Simulation summary

Q: What does LAK give for a neutral Cs vacancy (next to 6 H) in Cs5H4Br [C2/m] (30-atom cell, from the pure elements) (remark: doubtful: it includes the strain energy of another functional's geometry)?
A: The E_f is 3.12 eV.